Simulation summary

At the r²SCAN+rVV10//rev-vdW-DF2 level, the reaction SiHCl* → SiCl* + H* on Co/Si-terminated CoSi(100) precovered with 13.7 Si per nm² (1.17 nm² cell) (remark: the same calculation in rev-vdW-DF2 missed its lab check on clean surfaces' barriers; the surface itself rearranges; the slab's lower magnetic state isn't used) shows an activation energy (Ea) relative to the adsorbed reactant state of 0.53 eV, a reverse Ea relative to isolated adsorbed products of 1.22 eV and a transition-state destabilization relative to the clean surface, both energies referenced to the gas (positive = less stable) of 0.96 eV. According to optB88-vdW//rev-vdW-DF2, the reaction SiIOCH(CH3)2* → SiOCH(CH3)2* + I* on Si/Ti-terminated Ti5Si3(0001) (remark: the same calculation in rev-vdW-DF2 missed its lab check; the program warned about an electronic state) has an activation energy (Ea) relative to the adsorbed reactant state of 0.86 eV. At the RPBE//rev-vdW-DF2 level, the reaction Mo((CH3)3CN)2(N(CH3)2)2* → Mo((CH3)3CN)2(CH3NCH2)(N(CH3)2)* + H* on Mo(321) precovered with 16.2 B per nm² (lateral cell area: 1.67 nm²) (remark: an adsorbed state may be short-lived; the barrier may be far too high, as the path may not begin at the reactant's lowest pose; only an estimate, as no saddle converged) shows an activation energy (Ea) relative to the adsorbed reactant state of 1.51 eV. At the rev-vdW-DF2 level, the reaction SiH3CH3* → CH3* + SiH3* on Ni-terminated δ-Ni2Si(100) (axes b < a < c) precovered with 5.7 Cl per nm² (lateral cell area: 1.05 nm²) (remark: this method missed its lab check on clean surfaces' barriers; the layer rearranges into a higher form than its reference, and a lower one may exist; the barrier may be too low, as DFT didn't follow the whole path) shows an activation energy (Ea) relative to the adsorbed reactant state of 1.35 eV, a reverse Ea relative to isolated adsorbed products of 1.19 eV and a TS energy vs. gas-phase reactant of -0.13 eV. According to optB88-vdW//rev-vdW-DF2, the reaction SiCl* → Cl* + Si* on Ru/Si-terminated CsCl-type RuSi(110) precovered with 14.4 Si per nm² (lateral cell area: 0.97 nm²) (remark: the same calculation in rev-vdW-DF2 missed its lab check on clean surfaces' barriers; the surface itself rearranges; an adsorbed state may be short-lived; the barrier may be too high, as the path starts above the reactants' lowest state; the saddle has no imaginary mode on a rigid slab) has an activation energy (Ea) relative to the adsorbed reactant state of 1.23 eV and a reverse Ea relative to isolated adsorbed products of 1.27 eV. According to rev-vdW-DF2, CH3CH(CH3)OH(ads) → CH3C(CH3)OH(ads) + H(ads) on Me-amd-precovered (2.5 nm⁻²) Rh(111) (1.57 nm² cell, Me-amd: N,N'-dimethylacetamidinate) (remark: this method missed its lab check on clean surfaces' barriers) has an activation energy (Ea) relative to the adsorbed reactant state of 1.08 eV. According to rev-vdW-DF2, the reaction CH3CH2C* → CH3CHC* + H* on Si-terminated Mo5Si3(110) (remark: this method missed its lab check) has an activation energy (Ea) relative to the adsorbed reactant state of 0.48 eV. At the r²SCAN+rVV10//rev-vdW-DF2 level, the reaction Ni(dmap)2* → Ni(CH3N(CH3)CH2C(CH3)O)(dmap)* + H* on Ni/Si-terminated NiSi(111) precovered with 5.2 Cl per nm² (1.54 nm² cell, dmap: 1-dimethylamino-2-propoxide) (remark: the same calculation in rev-vdW-DF2 missed its lab check on clean surfaces' barriers; the layer rearranges into a higher form than its reference, and a lower one may exist; the search may have missed a lower arrangement of the layer) shows an activation energy (Ea) relative to the adsorbed reactant state of 1.63 eV and a TS energy vs. gas-phase reactant of -1.29 eV. According to r²SCAN+rVV10//rev-vdW-DF2, the reaction RuCp2* → Ru(Cp)* + (Cp)* on Al-terminated RuAl(100) precovered with 16.1 H per nm² (1.61 nm² cell) (remark: the same calculation in rev-vdW-DF2 missed its lab check on clean surfaces' barriers; the saddle is mainly another motion than the bond's breaking) has an activation energy (Ea) relative to the adsorbed reactant state of 1.64 eV. At the rev-vdW-DF2 level, the reaction H2* → 2 H* on Ru(10-15) precovered with 1.2 cymene per nm² (1.69 nm² cell, cymene: p-cymene) (remark: this method missed its lab check on clean surfaces' barriers; an adsorbed state may be short-lived; it may split as it lands) shows an activation energy (Ea) relative to the adsorbed reactant state of 0.01 eV. At the optB88-vdW//rev-vdW-DF2 level, the dissociation of adsorbed SiI2OCH3 into adsorbed CH3O and SiI2 on Si-terminated ZrSi2(021) (lattice parameters c < a < b) (remark: the same calculation in rev-vdW-DF2 missed its lab check; a lower path, on which other bonds change too, may exist) shows an activation energy (Ea) relative to the adsorbed reactant state of 0.98 eV. According to rev-vdW-DF2, the reaction IrCp(CO)2* → Ir(CO)2* + (Cp)* on Ir(100) (remark: this method missed its lab check; an adsorbate's ring lies on the surface, and has nearly left its metal; it probably has a faster way to split) has an activation energy (Ea) relative to the adsorbed reactant state of 0.73 eV.